Computed values

With r2SCAN, we obtain for the (010) surface of Ho-Pt compound HoPt4 (Cmmm) a γ_surf of 1.78 J/m2.

With HSEsol, we obtain for CsErS4Si (P212121) (remark: 4f levels left out) a calculated min. direct gap of 3.94 eV and a calculated E_g^SOC of 3.88 eV.

Calculations on the Sc-Ni-Sn compound Sc3NiSn2 (Pnma) with r2SCAN+rVV10 (remark: the magnetic order is undecided) yield a net magnetization of 0.12 μB per atom.

With HSEsol, we obtain for AlAsGa2Se3 (P1) a calculated bandgap of 2.00 eV.

Calculations on AgZn2AlTe4 (silver zinc aluminum telluride) (I-42m) with G0W0 from r2SCAN (with r2SCAN's spin-orbit coupling added) yield a smallest direct bandgap in single-shot GW (G₀W₀) with spin–orbit effects of 2.12 eV and a calculated energy difference between the lowest direct and fundamental quasiparticle gaps (G₀W₀ including spin–orbit coupling) of 0.00 eV.

With HSE06, we obtain for dicalcium silicate (Fd-3m) a calculated min. direct gap of 4.42 eV, a density ρ of 3.37 g/cc and an energy relative to competing phases of 254 meV atom⁻¹. In experiments on Ca2SiO4 (II, orthorhombic), the density is 3.28 g/cm³ (298 K).

With HSE06, we obtain for Nd2Mo3O12 (C2/c) (remark: 4f levels left out) a calculated min. direct gap of 5.13 eV.

With r2SCANh, we obtain for GeSeS (P21/c) a net magnetization of 0.00 μB per atom.

Calculations on CaO4Sr (C2) with r2SCAN yield a volume of 13.8 Å³/atom.

With r2SCAN, we obtain for the Fe-Zn compound Fe3Zn10 (Fmm2) a largest local moment of 2.83 Bohr magnetons, a magnetization of 0.47 T, a spin polarization ratio at the Fermi energy (absolute value) of 49 % and an energy gain of the FM state over the most stable alternative spin configuration of 7 meV per magnetic atom.

With r2SCAN+rVV10, we obtain for In3GaO6 (Ia-3) a density ρ of 6.97 g/cc, an energy relative to competing phases of 38 meV atom⁻¹ and an atomization energy per atom of 4.74 eV atom⁻¹.

Calculations on Ni3ZnC (Pm-3m) with PBEsol yield a volume of 10.3 Å³/atom.

Calculations on the (11-1) surface of Li4MnSn2Se7 (lithium manganese tin selenide) (Cc) with r2SCAN yield a γ_surf of 0.34 J/m2.

Calculations on Ba2LuNbO6 (barium lutetium niobium oxide) (Fm-3m) with r2SCAN with the gap of HSE06, with independent particles yield a maximum principal long-wavelength index of refraction of 2.08 and an E_0 (Wemple-DiDomenico model) of 8.8 eV.

Calculations on CaPd2Au4 (I4/mmm) with r2SCAN yield a density ρ of 13.33 g/cc, an energy relative to competing phases of -12 meV atom⁻¹, an atomization energy per atom of 3.88 eV atom⁻¹ and a density of states at the Fermi level of 0.33 per eV per atom.

Calculations on Sr3Ni4In4 (I-43m) with PBEsol yield a net magnetization of 0.00 μB per atom.

With r2SCAN, we obtain for Ta2Ge (tantalum germanide) (Pnma) a shear modulus μ of 108 GPa and a modulus of elasticity in tension of 277 GPa.

Calculations on the W-Al compound W5Al (Cmmm) with r2SCAN yield a density ρ of 16.68 g/cc, an energy relative to competing phases of 96 meV atom⁻¹, an atomization energy per atom of 7.20 eV atom⁻¹ and a density of states at the Fermi level of 0.42 per eV per atom.

With r2SCAN, from the optical spectrum, we obtain for Sr2MgReO6 (C2/m) a ħω_p (Drude) of 1.68 eV.

With Boltzmann equation in r2SCAN, we obtain for LiTaO2 (lithium tantalum oxide) (P63/mmc) a coherence fraction κ_C/(κ_P + κ_C) at room temperature from r2SCAN BTE calculations of 0.38 %, a ratio of κ_L in the most conductive direction to that in the least conductive at room temperature (Boltzmann transport, r²SCAN) of 4.50, a κ_lat along the lowest-conductivity axis (T = 300 K, r²SCAN) of 8.00 W/m·K, a ⟨Γ/ω⟩ (phonon BTE, r2SCAN, 300 K) of 1.58 % and a direction-averaged lattice contribution to the thermal conductivity at room temperature from Boltzmann transport theory at the r2SCAN level of 26.68 W/m·K.

With r2SCAN, we obtain for the Tb-Rh-Ga compound Tb2Rh4Ga3 (Cmce) a Drude plasma frequency calculated with r2SCAN of 2.62 eV, a r2SCAN square-wire resistivity ρ (w = 8 nm, T = 300 K) of 49.4 μΩ cm, a ρ_ph(77 K) from Ziman's formula with r2SCAN of 9.99 μΩ cm, a Drude mean free time of electrons at room temperature from the r2SCAN functional of 13.7 fs, a temperature coefficient of the phonon-limited resistivity at room temperature in r2SCAN of 0.350 % per K and a resistivity anisotropy ρ_max/ρ_min of 3.06.

With r2SCAN, we obtain for CaYZn10 (Pmmm) a density ρ of 6.46 g/cc, an energy relative to competing phases of -5 meV atom⁻¹, an atomization energy per atom of 2.05 eV atom⁻¹ and a density of states at the Fermi level of 0.30 per eV per atom.

With LDA, we obtain for the Y-Fe-Al compound YFe2Al10 (Cmcm) a density ρ of 4.05 g/cc, an energy relative to competing phases of -5 meV atom⁻¹ and a density of states at the Fermi level of 0.31 per eV per atom.

Calculations on Zr3Te2 (zirconium telluride) (I4/mmm) with vdW-DF3-opt2 yield a density ρ of 7.04 g/cc, an energy relative to competing phases of 56 meV atom⁻¹ and a density of states at the Fermi level of 0.57 per eV per atom.